Calculated properties

Within rev-vdW-DF2, a sheet of GeSb2Te4 (remark: doubtful) is found to have an ionization energy of 4.78 eV. Within DFT (PBE), an isolated sheet of MoSeTe is found to have an ionization energy of 5.01 eV.